DFT results

[AM05] HfAuAl [F-43m], neutral Al-on-Au antisite, 48-atom cell, from the pure elements (remark: doubtful: it includes the strain energy of another functional's geometry): formation enthalpy = 2.8 eV
[DFT (PBEsol)] InAs [P4_2/mnm, No. 136], neutral indium interstitial, 32-atom cell, In-rich (remark: doubtful): formation enthalpy = 1.1 eV